Within MACE-MPA-0 (machine-learned potential), Ru5NiPt2 in C2/m is found to have a bulk modulus of 303 GPa.
Within r2SCAN meta-GGA, orthorhombic Hf₂Zr₄GaSb₂ in Amm2, no. 38 is found to have a bulk modulus of 121 GPa.
Within SevenNet-0 (machine-learned potential), tetragonal Ba₃In₂O₄S₂ in I4/mmm, no. 139 is found to have a bulk modulus of 70 GPa.
Within DFT (PBEsol), tetragonal CaMn₄Ge₆ in I4̄2m, no. 121 is found to have a bulk modulus of 125 GPa.